KSbS$_2$ (C2/c) / DFT-r2SCAN / ΔE$_f$ -0.87 eV/atom
SrCuBi (P6$_3$/mmc) / DFT-r2SCAN / ΔE$_f$ -0.64 eV/atom
Nb$_2$O$_2$(Se$_2$O$_5$)(SeO$_3$)$_2$ (Pc) / r2SCAN+rVV10 / ΔE$_f$ -1.57 eV/atom
LiCu7In8S16 (I-4) / r2SCANh / ΔE$_f$ -0.74 eV/atom
CdAlAsS (R3m) / DFT-r2SCAN / ΔE$_f$ -0.75 eV/atom
MoRh$_2$ (Pnma) / DFT-r2SCAN / ΔE$_f$ -0.26 eV/atom
ordered Mg$_{0.25}$Cd$_{0.25}$Zn$_{0.5}$S (I$\bar{4}$) / r2SCAN+rVV10 / ΔE$_f$ -1.08 eV/atom
HgTeO3 (P-1) / DFT-r2SCAN / ΔE$_f$ -0.82 eV/atom; vs observed: HgTeO3 (phase not stated): formation enthalpy = -441.62 kJ/mol